| Formula | Symmetry | Method | Remark | Mixing enthalpy with respect to R3 LiCo2IO6 and R3 LiCr2IO6 [meV atom⁻¹] |
|---|---|---|---|---|
| LiCrCoIO6 | No. 146 | r²SCAN | doubtful: it includes the strain energy of another functional's geometry | 79.62 |